DFT results

Within r²SCAN, C7Si5 (Pm) is found to have a formation enthalpy of 0.49 eV per atom. Within GGA-PBEsol, CrS (No. 194) (+2.4% (0001) biaxial strain, out-of-plane dimension fixed) is found to have a mean nearest-neighbour (NN) spacing of 2.408 Å, a shortest Cr–neighbor distance in the first coordination shell of 2.408 Å and a first-shell Cr bond distance (max.) of 2.408 Å. Within PET-OMat-S (machine-learned potential), VAu (No. 166) is found to have a ΔE (vs. P21/m phase) of 184.7 meV/atom. C7H5Cl2NO2 (P-1) (on the lattice of C7H5Br2NO2) was studied in DFT-LDA (remark: doubtful), where its CBM effective mass equals 6.45 m0. Within MACE-MPA-0 (machine-learned potential), Zr4LiC2Bi (No. 187) is found to have a Hill-averaged shear modulus GH of 37.67 GPa, a Young's modulus E in the Hill approximation of 95.23 GPa, a single-crystal elastic constant C11 of 189.7 GPa, a single-crystal elastic constant C12 of 81.23 GPa, a single-crystal elastic constant C13 of 43.42 GPa and a single-crystal elastic constant C33 of 49.95 GPa. TaCo2Al5 (I4/mmm) was studied in HSE, where its atomic volume equals 13.4 Å³/atom. Mg3Ni2PdGa3 (P-6) (+2% uniaxial strain along [11-20]) was studied in optPBE-vdW (remark: doubtful), where its ΔE vs. the undeformed cell equals 1.042 meV/atom. YbPdAs (P-62m) was studied in r²SCAN (remark: doubtful: the pseudopotential, basis or grid may have caused an error), where its density ρ equals 10.41 g/cc, its mean nearest-neighbour (NN) spacing equals 2.731 Å and its first-shell Pd bond distance (max.) equals 3.266 Å. Within r²SCAN+SOC, VPb (P213) is found to have a computed band gap of 0.00 eV. InSnO3 (No. 162) was studied in GGA-PBEsol, where its computed band gap equals 0.86 eV. Within PET-OMAD-S (machine-learned potential), Pt3HgIn2 (No. 123) (+4.5% (001) biaxial strain, out-of-plane dimension fixed) is found to have a ΔE vs. the undeformed cell of 57.52 meV/atom and an average in-plane stress (tensile positive) of 10.52 GPa. Sc5AsSe4 (No. 71) was studied in HSE03, where its atomic volume equals 20.2 Å³/atom.